harmonic transition-state theory on r2SCAN+rVV10//rev-vdW-DF2 run on the reaction CH3CH(CH3)OH* → CH3CH(CH3)O* + H* on Ru(0001) precovered with 1.3 PhEt per nm², 1.59 nm² cell, PhEt: ethylbenzene (remark: the same calculation in rev-vdW-DF2 missed its lab check on clean surfaces' barriers; any barrier to entering the layer is left out; may be too fast, as any rise to the separated fragments isn't counted) finished: log10 of the probability of reaction per impinging gas molecule at 300 °C, provided the layer does not block it = -0.1
r2SCAN run on amorphous indium-zinc oxide (1:2 In:Zn), H atom (of a hydroxyl; nearest O at 0.974 and 2.08 Å; its O has Zn at 2.07 Å (which has 4 O), In at 2.17 Å (5 O), Zn at 2.21 Å (4 O)) at an O vacancy holding two H (charge +2; as one H on metal and a hydroxyl; the missing O was bonded to 2 In and 2 Zn; nearest metals In at 2.1 Å, Zn at 2.1 Å, Zn at 2.4 Å, In at 2.8 Å and Zn at 3.0 Å) (remark: such values missed their lab check, which had only other elements; a learned potential made the glass) finished: ²H quadrupole coupling C_Q (eQV_zz/h) = 0.270 MHz, η_Q = 0.03
HSE06 run on N_O point defect close to the interface of amorphous Al2O3 on amorphous InGaZnO4, distance to interface 2 = 1.4 Å, in a-Al2O3, Al coordination number 3 (remark: one site in one model; shallow levels aren't counted; includes a wider rearrangement of the stack; a more oxidized form may be more stable; a charge that is stable in HSE06 wasn't tried in r2SCAN) finished: most stable defect charge state with the Fermi energy at the amorphous InGaZnO4 valence-band edge = 5 e, q(E_F = E_CBM), a-InGaZnO4 = -1 e
HSE06 run on diamond cubic Si (Fd-3m), Bi on Si's site next to S on Si's site, in its lowest form at each charge (remark: a charge isn't stable at this strain) finished: change in defect formation energy at +2% biaxial strain in the (001) plane, most favorable orientation, charge state 0 = -285 meV